Computed values

Formula	Case	Method	Remark	Result
the reaction Hf(NH2)Cl3* → HfCl3* + NH2* on Hf/N-terminated HfN(100)	-	harmonic transition-state theory on rev-vdW-DF2	this method missed its lab check on barriers; the program warned about an electronic state	200 °C forward rate constant, log10(k/s⁻¹) -3.3; 300 °C forward rate constant, log10(k/s⁻¹) -0.4; 400 °C forward rate constant, log10(k/s⁻¹) 1.6; log10 of the reverse rate constant in s⁻¹ at 300 °C, per site at unit coverages 11.7
decomposition step of surface-bound cyclic C(CHCH3)CHCHCHCH to cyclic C(CHCH2)CHCHCHCH plus adsorbed H on Ir(111)	-	harmonic transition-state theory on rev-vdW-DF2	this method missed its lab check on barriers	200 °C forward rate constant, log10(k/s⁻¹) 6.5; 300 °C forward rate constant, log10(k/s⁻¹) 7.6; 400 °C forward rate constant, log10(k/s⁻¹) 8.4; log10 of the reverse rate constant in s⁻¹ at 300 °C, per site at unit coverages 6.0; log10 of the reaction probability per gas-surface collision at 300 °C 0.0
the reaction MoO2I2* → MoOI2* + O* on Mo(110)	-	harmonic transition-state theory on RPBE//rev-vdW-DF2	it probably has a faster way to split	200 °C forward rate constant, log10(k/s⁻¹) 8.9; 300 °C forward rate constant, log10(k/s⁻¹) 9.6; 400 °C forward rate constant, log10(k/s⁻¹) 10.1; log10 of the reverse rate constant in s⁻¹ at 300 °C, per site at unit coverages 6.4; log10 of the reaction probability per gas-surface collision at 300 °C 0.0
SiH2OCH3(a) → SiHOCH3(a) + H(a) on the Si-terminated (10-12) face of TaSi2	-	harmonic transition-state theory on optB88-vdW//rev-vdW-DF2	the same calculation in rev-vdW-DF2 missed its lab check on barriers; the surface itself rearranges	200 °C forward rate constant, log10(k/s⁻¹) 9.9; 300 °C forward rate constant, log10(k/s⁻¹) 10.5; 400 °C forward rate constant, log10(k/s⁻¹) 11.0; log10 of the reverse rate constant in s⁻¹ at 300 °C, per site at unit coverages 9.0
dissociation of adsorbed CF3CHCHC(CF3)O into CF3CCHC(CF3)O* and H* on Al-terminated θ-CuAl2(001)	-	harmonic transition-state theory on r2SCAN+rVV10//rev-vdW-DF2	the same calculation in rev-vdW-DF2 missed its lab check on barriers	200 °C forward rate constant, log10(k/s⁻¹) -1.0; 300 °C forward rate constant, log10(k/s⁻¹) 1.6; 400 °C forward rate constant, log10(k/s⁻¹) 3.4; log10 of the reaction probability per gas-surface collision at 300 °C 0.0
surface decomposition of CH2C* to CHC* + H* on the Si termination of tetragonal-phase MoSi2(112)	-	harmonic transition-state theory on rev-vdW-DF2	this method missed its lab check on barriers; the surface itself rearranges	200 °C forward rate constant, log10(k/s⁻¹) -1.2; 300 °C forward rate constant, log10(k/s⁻¹) 1.3; 400 °C forward rate constant, log10(k/s⁻¹) 3.1
the reaction CHNH* → HCN* + H* on N/Ti-terminated TiN(100)	-	harmonic transition-state theory on RPBE//rev-vdW-DF2	-	200 °C forward rate constant, log10(k/s⁻¹) -1.4; 300 °C forward rate constant, log10(k/s⁻¹) 1.2; 400 °C forward rate constant, log10(k/s⁻¹) 3.1; log10 of the reverse rate constant in s⁻¹ at 300 °C, per site at unit coverages 8.0
the reaction CoH(PF3)* → Co(PF3)* + H* on Si-terminated CoSi2(111)	-	harmonic transition-state theory on rev-vdW-DF2	this method missed its lab check on barriers	200 °C forward rate constant, log10(k/s⁻¹) 11.8; 300 °C forward rate constant, log10(k/s⁻¹) 12.1; 400 °C forward rate constant, log10(k/s⁻¹) 12.3; log10 of the reverse rate constant in s⁻¹ at 300 °C, per site at unit coverages 10.8
reaction RhCp(CO)2* → Rh(CO)2* + (Cp)* on Rh(111) precovered with 1.9 (Cp) per nm²	1.57 nm² cell	harmonic transition-state theory on rev-vdW-DF2	this method missed its lab check on clean surfaces' barriers; DFT didn't follow the whole path; may be too fast, as any rise to the separated fragments isn't counted	200 °C forward rate constant, log10(k/s⁻¹) 3.1; 300 °C forward rate constant, log10(k/s⁻¹) 4.6; 400 °C forward rate constant, log10(k/s⁻¹) 5.7; log₁₀ of the reaction probability per gas-surface collision at 300 °C, without blocking by the layer 0.0
reaction Ni(CH3CH(CH3)NCHCHNC(CH3)CH3)(iPr-dad)* → Ni(iPr-dad)* + CH3CH(CH3)NCHCHNC(CH3)CH3* on Ni/Si-terminated NiSi(111)	iPr-dad: 1,4-diisopropyl-1,4-diazabutadiene	harmonic transition-state theory on rev-vdW-DF2	this method missed its lab check on barriers; close to its periodic image, so may depend on the cell's size; the barrier may be far too high, as the path may not begin at the reactant's lowest pose; no saddle was found on the path	200 °C forward rate constant, log10(k/s⁻¹) 2.2; 300 °C forward rate constant, log10(k/s⁻¹) 3.7; 400 °C forward rate constant, log10(k/s⁻¹) 4.8
CCHCH(O)CCC(a) → CCCCHO(a) + CHC(a) on the ruthenium (10-11) surface	-	harmonic transition-state theory on RPBE//rev-vdW-DF2	-	200 °C forward rate constant, log10(k/s⁻¹) 6.4; 300 °C forward rate constant, log10(k/s⁻¹) 7.6; 400 °C forward rate constant, log10(k/s⁻¹) 8.5; log10 of the reverse rate constant in s⁻¹ at 300 °C, per site at unit coverages -0.5
Co(CH2CHCH2)(CO)* dissociation to Co(CO)* + CH2CHCH2* on Si-precovered CoSi(100) (Co/Si termination, 12.8 Si adatoms nm⁻²)	1.17 nm² cell	harmonic transition-state theory on RPBE//rev-vdW-DF2	the surface itself rearranges; the layer rearranges into a higher form than its reference, and a lower one may exist	200 °C forward rate constant, log10(k/s⁻¹) 2.7; 300 °C forward rate constant, log10(k/s⁻¹) 4.6; 400 °C forward rate constant, log10(k/s⁻¹) 6.0; log10 of the reverse rate constant in s⁻¹ at 300 °C, per site at unit coverages 1.3
SiH2I2(a) → SiHI2(a) + H(a) on the Si-terminated (10-12) face of NbSi2	-	harmonic transition-state theory on rev-vdW-DF2	this method missed its lab check on barriers; an adsorbate has partly split; it probably has a faster way to split; no saddle, as the path falls straight to the products; further bonds break past the saddle	200 °C forward rate constant, log10(k/s⁻¹) 11.6; 300 °C forward rate constant, log10(k/s⁻¹) 11.9; 400 °C forward rate constant, log10(k/s⁻¹) 12.1
the reaction SiH2* → SiH* + H* on Ni-terminated δ-Ni2Si(100) (axes b < a < c)	-	harmonic transition-state theory on r2SCAN+rVV10//rev-vdW-DF2	the same calculation in rev-vdW-DF2 missed its lab check on barriers; the surface itself rearranges	200 °C forward rate constant, log10(k/s⁻¹) 9.5; 300 °C forward rate constant, log10(k/s⁻¹) 10.2; 400 °C forward rate constant, log10(k/s⁻¹) 10.7; log10 of the reverse rate constant in s⁻¹ at 300 °C, per site at unit coverages 10.1
surface step AlH2* + CoCl2* → AlH2Cl* + CoCl* on the Al/Co-terminated (110) face of CoAl	-	harmonic transition-state theory on rev-vdW-DF2	this method missed its lab check on barriers; the saddle is only one stage's, and another may be higher; DFT didn't follow the whole path	log10 of the forward rate constant in site⁻¹ s⁻¹ at 200 °C and unit coverages 12.4; log10 of the forward rate constant in site⁻¹ s⁻¹ at 300 °C and unit coverages 12.5; log10 of the forward rate constant in site⁻¹ s⁻¹ at 400 °C and unit coverages 12.6
*SiBr3CH3 → *SiBr2CH3 + *Br on C54-TiSi2(111) (Si-terminated)	-	harmonic transition-state theory on r2SCAN+rVV10//rev-vdW-DF2	the same calculation in rev-vdW-DF2 missed its lab check on barriers	200 °C forward rate constant, log10(k/s⁻¹) 6.3; 300 °C forward rate constant, log10(k/s⁻¹) 7.4; 400 °C forward rate constant, log10(k/s⁻¹) 8.2; log10 of the reverse rate constant in s⁻¹ at 300 °C, per site at unit coverages 1.5; log10 of the reaction probability per gas-surface collision at 300 °C -5.7